Computed values

compound & space group & system & theory & remark & formation energy [eV] \\
\hline
V2MnFe & P4/mmm & neutral Mn vacancy, 32-atom cell, from the pure elements & DFT-r2SCAN & doubtful: it includes the strain energy of another functional's geometry & 1.86 \\
S7SeTa2W2 & P3m1 & neutral selenium-on-sulfur antisite (site 7 of 7), 36-atom supercell, referenced to the pure elements & optB88-vdW & doubtful: it includes the strain energy of another functional's geometry & 0.88 \\
ordered SnS1.5Se0.5 & P3m1 & neutral selenium-site vacancy, 24-atom supercell, referenced to the pure elements & PET-OMat-S+D3(BJ) (machine-learned potential) & - & 1.44 \\
CGe2Si & P-4m2 & neutral carbon-on-silicon antisite, 32-atom supercell, referenced to the pure elements & DFT-PBEsol & - & 0.59 \\
Al10Ni3Rh2 & P4/mmm & neutral nickel-on-aluminum antisite (next to 6 Al and 4 Ni), 30-atom supercell, referenced to the pure elements & DFT-PBE & doubtful: it includes the strain energy of another functional's geometry & 0.25 \\
Ce2S6Zr & P-3m1 & neutral zirconium-site vacancy, 36-atom supercell, referenced to the pure elements & DFT-PBEsol & - & 5.91 \\
ordered Ge1.5Si1.5N4 & Imm2 & neutral hydrogen interstitial, 28-atom supercell, referenced to the pure elements & PET-OMat-S (machine-learned potential) & - & 1.52 \\
CIn2O & R3m & neutral indium-site vacancy (next to 1 C and 3 O), 28-atom supercell, referenced to the pure elements & MACE-MPA-0 (machine-learned potential) & - & 1.83 \\